Q: What does r²SCAN+rVV10 give for a PBr5(010) slab [Pbcm]?
A: The electron affinity (semilocal DFT) is 4.09 eV and the ionization energy (IE) calculated with a semilocal XC functional is 6.41 eV.

Task: estimate the r²SCAN+rVV10 result for the (001) surface of Pb3(BO3)2 [C2/m].
Answer: electron affinity (semilocal DFT) 2.29 eV and ionization energy (IE) calculated with a semilocal XC functional 5.32 eV

Q: What does r²SCAN+rVV10 give for a TlAsO3(0001) slab [R-3]?
A: The electron affinity (semilocal DFT) is 2.37 eV and the ionization energy (IE) calculated with a semilocal XC functional is 5.15 eV.

Task: estimate the r²SCAN+rVV10 result for a BaGe2Cl6(001) slab [C2/m].
Answer: electron affinity (semilocal DFT) 3.46 eV and ionization energy (IE) calculated with a semilocal XC functional 6.36 eV

Task: estimate the r²SCAN+rVV10 result for a NbS2Cl2(001) slab [C2/m].
Answer: electron affinity (semilocal DFT) 4.09 eV and ionization energy (IE) calculated with a semilocal XC functional 5.72 eV

Task: estimate the r²SCAN+rVV10 result for an AlAsO3(0001) slab [R-3].
Answer: electron affinity (semilocal DFT) 1.74 eV and ionization energy (IE) calculated with a semilocal XC functional 5.94 eV

Task: estimate the r²SCAN+rVV10 result for the (11-26) surface of Cu2ZrBr6 [R-3].
Answer: electron affinity (semilocal DFT) 4.60 eV and ionization energy (IE) calculated with a semilocal XC functional 6.07 eV

Task: estimate the r²SCAN+rVV10 result for a SnS2(0001) slab [R-3m].
Answer: electron affinity (semilocal DFT) 5.28 eV and ionization energy (IE) calculated with a semilocal XC functional 6.85 eV
In the lab, SnS2 (P-3m1) shows an electron affinity of 4.16 eV (single crystal, 300 K, slight surface contamination, possible band bending, XPS and IPES) and an ionisation energy of 6.44 eV (single crystal, 300 K, slight surface contamination, possible band bending, XPS).